Computed values

Crystal, System, Theory, Remark, Quadrupole coupling C_Q of ⁷¹Ga [MHz]
a-GaZnO (Ga:Zn = 2:1), "Ga atom (bonded to 4 O; 3.70 Å from the defect) at an O vacancy (charge 0; the missing O was bonded to 2 Ga and 1 Zn; nearest metals Ga at 1.4 Å, Zn at 1.7 Å, Ga at 1.8 Å, Zn at 3.3 Å and Ga at 3.5 Å)", LAK on r²SCAN geometries, such values missed their lab check; a learned potential made the glass, 7.7
a-Ga₂O₃, "Ga atom (bonded to 4 O; 2.62 Å from the defect) at an O vacancy holding one H (charge +1; as H on metal; the missing O was bonded to 3 Ga; nearest metals Ga at 1.9 Å, Ga at 2.2 Å, Ga at 2.6 Å, Ga at 2.7 Å and Ga at 2.9 Å)", LAK on r²SCAN geometries, such values missed their lab check; a learned potential made the glass, 28.0